DFT results

Task: estimate the r²SCAN result for Sr2AgAuO4 (C2/m).
Answer: heat of formation -1.70 eV/atom

Q: What does r²SCAN give for BaNb2As2 (I4/mmm)?
A: The heat of formation is -0.90 eV/atom.

Task: estimate the r²SCAN result for AlBeB (F-43m, no. 216).
Answer: ε″ (interband, 0.5 eV) 0.06, ε″ (interband, 0.75 eV) 0.01, ε″ (interband, 1 eV) 0.02, ε″ (interband, 1.25 eV) 0.01, ε″ (interband, 1.5 eV) 0.00 and ε″ (interband, 2 eV) 0.00

Q: What does r²SCAN give for Ni14FeMn (P4/mmm, no. 123)?
A: The calculated band gap is 0.00 eV.

Task: estimate the r²SCAN result for Co3GeN (Cmcm, no. 63).
Answer: heat of formation 0.06 eV/atom

Q: What does r2SCAN+U give for VTaAlO6 (P4_2nm, no. 102)?
A: The mean Bader charge on aluminum atoms is 2.60 e, the mean Bader charge on tantalum atoms is 3.06 e, the mean Bader charge on vanadium atoms is 2.26 e and the mean Bader charge on oxygen atoms is -1.32 e.

Q: What does r2SCAN+rVV10 give for BiBa6Se2At3 (C2/m, no. 12)?
A: The mean Ba Bader volume is 31.1 Å^3, the mean Bi Bader volume is 59.3 Å^3, the mean Se Bader volume is 44.0 Å^3 and the mean At Bader volume is 57.5 Å^3.

Task: estimate the r²SCAN result for CuPt2Y2 (Immm, no. 71).
Answer: electric field gradient (EFG) V_zz at yttrium nuclei -4.89 ×10²¹ V/m², quadrupole asymmetry parameter for yttrium 0.52, electric field gradient (EFG) V_zz at copper nuclei 7.55 ×10²¹ V/m², quadrupole asymmetry parameter for copper 0.47, Cu quadrupolar coupling magnitude 40.2 MHz and frequency of the uppermost Cu NQR line 20.8 MHz

Q: What does r²SCAN give for Rh2Te (P-62m, no. 189)?
A: The real part of the dielectric function at 633 nm is 1.0 and the imaginary part of the dielectric function at 633 nm is 21.

Q: What does r2SCAN+U give for BaTaV2O8 (P1)?
A: The electron band mass is 1.30 m_0.

Task: estimate the r²SCAN result for RuPdAg2F8 (P-1, no. 2).
Answer: maximum local spin magnetic moment μ_spin within a sphere 1.14 Bohr magnetons

Task: estimate the r²SCAN result for Ga4IrNiSr2 (Amm2, no. 38).
Answer: gallium 4p occupation number per atom 2.4 and occupied Ga 4p band center relative to the Fermi level -2.88 eV